First-principles data

Within r2SCAN+rVV10, brookite TiO2 with 4 Al for Ti and 4 Sb for Ti in 8 formula units (lowest arrangement found, stress-free, space group Pca21) (remark: not checked against measurements; the brookite cell's phonons weren't tested) is found to have an average bond length at the Sb sites of 1.979 angstrom, an effective number of nearest neighbors around Sb of 5.9, an average bond length at the Al sites of 1.904 angstrom and an effective number of nearest neighbors around Al of 5.9.
Mg/Sb-substituted TiO₂ with the α-PbO₂ crystal structure (1 Ti-site Mg and 2 Ti-site Sb per 8 f.u.) (most favorable arrangement found, C2 symmetry, no external stress) was studied in r2SCAN+rVV10 (remark: not checked against measurements; the α-PbO2-type cell's phonons weren't tested), where its average bond length at the Sb sites equals 1.984 angstrom, its effective number of nearest neighbors around Sb equals 6, its average bond length at the Ti sites equals 1.939 angstrom, its effective number of nearest neighbors around Ti equals 5.4, its average bond length at the Mg sites equals 2.066 angstrom and its effective number of nearest neighbors around Mg equals 5.8.